Simulation summary

Compound; Space group; System; Method; Volume in PBE+MBD [Å³ per atom]; Lattice energy in PBE+MBD [kJ/mol]
PHF4; Cmcm; scheme: MBD, parts: molecules; PBE+MBD; 13.82; 32.7